Simulation summary

crystal  system  functional  remark  result
T-phase (P42/nmc) ZrO2 (112) film with 8 layers of metal ions and vacuum on both sides  indexing cell 3.6 Å × 3.6 Å × 5.2 Å, O-to-NH substitution density of 1 per 37 Å² per side  LDA on r2SCAN+rVV10 geometries  not checked against measurements; it may have no barrier to the lower form; only metastable  surface formation energy (mean of both faces, relative to the crystal and free NH3 and H2O at 0 K) 2.24 J m-2; energy with respect to the bulk monoclinic (P21/c) phase and isolated NH3 and H2O molecules at 0 K 701.8 meV per cation; formation energy per NH replacing one O of the pristine slab, using NH3 and producing H2O (negative if favorable) 1.027 eV
a free-standing (112) film of 12 cation layers cut from tetragonal (P42/nmc) HfO2  indexed on a 3.6 × 3.6 × 5.2 Å cell, bare, held to its symmetry  r2SCAN+rVV10  not checked against measurements; keeps its phase only while its symmetry is held  surface formation energy (mean of both faces) 2.10 J m-2; relative energy with the bulk monoclinic (P21/c) phase set to zero 524.3 meV per cation; energy relative to the most stable structure found for this film 85 meV per cation; absolute difference in E_vac between the top and bottom surfaces 0.00 eV
free-standing Hf0.5Zr0.5O2 slab (parent phase: monoclinic P21/c, orientation: (011), cation layers: 3)  alternating Hf/Zr atomic layers, clean surfaces  r2SCAN on r2SCAN+rVV10 geometries  not checked against measurements  surface formation energy (mean of both faces) 1.74 J m-2; relative energy with the bulk monoclinic (P21/c) phase set to zero 1364.3 meV per cation; absolute difference in E_vac between the top and bottom surfaces 0.75 eV
a free-standing (100) film of 6 cation layers cut from brookite (Pbca) TiO2  indexed on a 9.2 × 5.4 × 5.1 Å cell, with 1 × (O replaced by 2 F) on each face per 28 Å² cell  one-shot HSE06 on r2SCAN+rVV10 orbitals and geometries  not checked against measurements  surface formation energy (mean of both faces, relative to the crystal and free HF and H2O at 0 K) 0.07 J m-2; total-energy change per oxygen atom of the bare film replaced by 2 F, with uptake of HF and release of H2O (exothermic if negative) -1.565 eV; ionisation energy minus that of the adsorbate-free film (taken from the bulk valence band edge, mean of both sides) 0.70 eV